Calculated properties

H_i near the SiO2/Al0.25Ga0.75N interface, both polar faces of Al0.25Ga0.75N (2.6 Å into the Al0.25Ga0.75N from interface 2, the N face, (000-1), of Al0.25Ga0.75N against SiO2, bonded to 1 N at charge +1, bonded to 3 Al at charge -1) was studied in HSE06 (remark: one site in one model; a metastable level; the H stays a proton, with its electrons on the stack's own atoms; its depth differs with its charge; this method missed its lab check), where its transition level above valence band of Al0.25Ga0.75N (0/-1) equals 2.42 eV, its transition level below conduction band of Al0.25Ga0.75N (0/-1) equals 1.30 eV, its transition level above valence band of amorphous SiO2 (0/-1) equals 3.33 eV and its transition level below conduction band of amorphous SiO2 (0/-1) equals 4.15 eV.
V_Ga near the Si3N4/Al0.25Ga0.75N interface on the polar faces of Al0.25Ga0.75N (5.8 Å into the Al0.25Ga0.75N from interface 1, the metal face, (0001), of Al0.25Ga0.75N against Si3N4, at a site bonded to 4 N) was studied in r2SCAN (remark: one site in one model; the same calculation in HSE06 missed its lab check), where its transition level above valence band of Al0.25Ga0.75N (0/-1) equals 1.05 eV, its transition level above valence band of Al0.25Ga0.75N (-1/-2) equals 1.54 eV and its transition level above valence band of Al0.25Ga0.75N (-2/-3) equals 1.93 eV.